r²SCAN run on monoclinic Mg4STe3 (space group Cm), biaxially strained by -1% in the (001) plane finished: longest S bond length in the first coordination shell = 2.550 Å, out-of-plane strain ε⊥ for the (001) orientation = 1.163 %
r²SCAN run on monoclinic Cs5K3S2Se2 (space group Cm), under uniaxial strain of +1.2% in the [100] direction finished: longest S bond length in the first coordination shell = 3.605 Å, average lateral strain = -0.447 %
r²SCAN run on orthorhombic Mg2Zn2STe3 (space group Pmm2), under uniaxial strain of +1% in the [100] direction finished: longest S bond length in the first coordination shell = 2.485 Å, average lateral strain = -0.286 %
r²SCAN run on AgSO4 (space group P-1), -3% biaxial strain in the (010) plane finished: longest S bond length in the first coordination shell = 1.487 Å, out-of-plane strain ε⊥ for the (010) orientation = 3.240 %